[harmonic transition-state theory on optB88-vdW//rev-vdW-DF2] CH3CH2I(ads) → C2H5(ads) + I(ads) on Me-amd-precovered (3.1 nm⁻²) Ru(0001), 1.59 nm² cell, Me-amd: N,N'-dimethylacetamidinate (remark: the same calculation in rev-vdW-DF2 missed its lab check on clean surfaces' barriers; any barrier to entering the layer is left out): base-10 logarithm of the reaction probability per incident gas molecule at 300 °C, if not blocked by the layer = -1.0
[harmonic transition-state theory on rev-vdW-DF2] decomposition of chemisorbed HI into hydrogen and iodine adatoms on Mo(321) pre-covered with 6.3 iodine atoms per nm², slab cell with a surface area of 1.11 nm² (remark: this method missed its lab check on clean surfaces' barriers; any barrier to entering the layer is left out): base-10 logarithm of the reaction probability per incident gas molecule at 300 °C, if not blocked by the layer = 0.0